Simulation summary

crystal & symmetry & theory & centre of the most intense infrared absorption band [cm-1] & band strength A of the most intense IR absorption [km/mol] & total infrared absorption intensity [km/mol] & highest polar LO phonon frequency [cm-1] \\
\hline
Ba5V3O12F & P63/m & r²SCAN & 791 & 5771 & 12799 & 895 \\
Sr$_{2}$FeAl$_{3}$O$_{8}$ & P2$_{1}$, no. 4 & r2SCAN+U and HSE06 & 756 & 1077 & 8720 & 904 \\
ZnSb2 & P21/c & r2SCAN+rVV10 and r2SCAN & 184 & 19.3 & 130 & 222 \\
Mg$_{2}$Ga$_{2}$SeS$_{4}$ & P-3m1, no. 164 & r2SCAN+rVV10 and r2SCAN & 268 & 1475 & 3231 & 463 \\
InSb$_{2}$S$_{4}$Cl & C2/m, no. 12 & r2SCAN+rVV10 and r2SCAN & 114 & 1715 & 4669 & 348 \\
Ba2H3I & P-3m1 & r²SCAN & 447 & 6556 & 11692 & 949 \\
WMo$_{3}$S$_{8}$ & P-6m2, no. 187 & r2SCAN+rVV10 and r2SCAN & 384 & 79.5 & 144 & 473 \\
ZnIn$_{2}$Te$_{4}$ & P-42m, no. 111 & r2SCAN+rVV10 and r2SCAN & 153 & 328 & 957 & 196 \\
TlTmTe2 & R-3m & r2SCAN+rVV10 and r2SCAN & 107 & 487 & 738 & 161 \\
SrPdTeO6 & P312 & r²SCAN & 501 & 2909 & 4924 & 690 \\
CsGaS$_{2}$-mC16 & C2/c, no. 15 & r2SCAN+rVV10 and r2SCAN & 283 & 517 & 884 & 381 \\
K$_{2}$PbO$_{2}$ & P-1, no. 2 & r²SCAN & 375 & 442 & 1894 & 540 \\